## ruthenium germanide RuGe4 (P3121)
PBEsol results
volume: 17 Å³ per atom

## CdPd5Zn2 intermetallic (I4/mmm)
r2SCAN results
volume: 15 Å³ per atom

## Co2AgCu intermetallic (I-4m2)
EAM (force field) results
volume: 13 Å³ per atom

## In3Al2P3Sb2 (Imm2), -0.5% [100] uniaxial strain
MACE-MPA-0 (machine-learned potential) results
volume: 27 Å³ per atom